Computed values

compound, space group, method, result
Hf2TiCo2Si3, "Cmcm, #63", DFT (r2SCAN), net magnetic moment μ 0.00 μB/atom
Sc6Ru5Al7, "P63/mcm, #193", DFT (r2SCAN), net magnetic moment μ 0.03 μB/atom
Y2Rh2Sn3, C2/m, DFT (r2SCAN), interband contribution to ε_2 at 3 eV 11; interband contribution to ε_2 at 5 eV 11
La2Ni3Si5, "Ibam, #72", DFT (r2SCAN), 450 nm reflectance 47 %; 550 nm reflectance 48 %; 633 nm reflectance 50 %; 650 nm reflectance 49 %
V2PdPt5, "Pbam, #55", DFT (r2SCAN), V-3d N(E_F) per eV per V atom 1.51; Pd-4d N(E_F) per eV per Pd atom 0.61; Pt-5d N(E_F) per eV per Pt atom 0.67
Y3IrO, "Cmcm, #63", DFT (r2SCAN), V/N 20.3 Å3/atom
Ag3SF, "R3, #146", DFT (r2SCAN), effective mass of electrons in the (001) plane 0.31 m₀; electron m* (∥ c) 0.33 m₀
Ba2Zn4InAl3, P-4m2, DFT (r2SCAN), "absorption cross section per particle volume (C_abs/V) for a small sphere immersed in water, 400 to 700 nm 15 μm²/μm³; absorption cross section per particle volume (C_abs/V) for a small sphere immersed in water, 700 to 1350 nm 7.4 μm²/μm³"
RbLiPuS3, P21/m, r²SCAN+rVV10, electron effective mass along [010] 7.3 m₀; electron mass 5° off the [101] direction 14 m₀
Sr5(BO3)3Br, C2221, DFT (r2SCAN), slope of E_g versus pressure 65.9 meV/GPa; calculated dE_g/d ln V -4.98 eV; calculated slope of the minimum direct gap vs. ln(V/V_0) -5.32 eV; B 75.4 GPa
Fr2YbCl4, "I4/mmm, #139", r²SCAN+rVV10, formation energy -2.50 eV per atom
ScRh2Al, P4/mmm, DFT (r2SCAN), L* 75; a* 1; CIELAB b* 0.00; C* value in CIELAB color space 1